Calculated properties

We ran PBEsol interface line-up with HSE06 oxide band edges on the WC gate on 2.2 nm HfO2 with a 0.5 nm SiO2 interfacial layer and an oxygen plane incorporating 1 C and 2 N and found that its EWF is 4.40 eV. When orthorhombic KThPt2 (space group Pmmn, orthorhombic) is calculated with r²SCAN+rVV10, the average volume per atom is 26.2 Å³ per atom. We ran r²SCAN+rVV10 on monoclinic ordered Mg0.5Cd0.5Cl2 (space group P2/m, monoclinic) and found that its average volume per atom is 23.5 Å³ per atom. When monoclinic PbBiVO5 (space group C2/m, monoclinic) is calculated with HSE06 hybrid DFT, the computed minimum direct energy gap is 3.82 eV. When rhombohedral Bi2CuFeO6 (space group R3, rhombohedral) is calculated with r2SCAN meta-GGA, the average volume per atom is 12.0 Å³ per atom. We ran r²SCAN+rVV10 on trigonal HgTa2O6 (0001) (space group P-31m, trigonal) and found that its IP is 7.10 eV. We ran RPBE on tetragonal Ac2SbTe (1 1 0) (space group P4/mmm, tetragonal) and found that its RPBE-calculated hydrogen adsorption energy ΔE_H* is 0.30 eV, its RPBE-calculated adsorption energy E_ads for CO is -0.41 eV and its DFT-RPBE adsorption energy of atomic hydrogen minus that of CO is 0.71 eV. When trigonal CsRb2BiV2O8 (space group P-3m1, trigonal) is calculated with r2SCAN meta-GGA, the magnetic moment is 0.00 μB/atom.